Q: What does B3LYP-D4/C-PCM give for the saddle point for cleavage of the Ta-O bond of the TaO(OH)<sub>2</sub>-OTaO(OH)<sub>2</sub> model cluster of Ta<sub>2</sub>O<sub>5</sub> by H2O, in aqueous solution (1 further explicit water, in pure water, hydrolysis; at this point: Ta-O breaks)?
A: The length of the Ta–O bond to the leaving group is 3.193 Å and the imaginary frequency magnitude is 88 1/cm.

Task: estimate the ωB97X-D3(BJ) result for the saddle point for the gas-phase Ta(CH<sub>3</sub>O)<sub>4</sub>(NH<sub>2</sub>) + NH<sub>3</sub> → Ta(CH<sub>3</sub>O)<sub>3</sub>(NH<sub>2</sub>)<sub>2</sub> + CH<sub>3</sub>OH protonolysis reaction (on the singlet surface).
Answer: d(Ta–O) of the breaking bond 2.24 Å, Mayer bond order for the Ta-O bond being cleaved 0.46, d(H–N) of the breaking bond 1.36 Å, Mayer bond order for the H-N bond being cleaved 0.41, r(Ta–N) for the bond being formed 2.21 Å and Mayer bond order of the forming Ta-N bond 0.70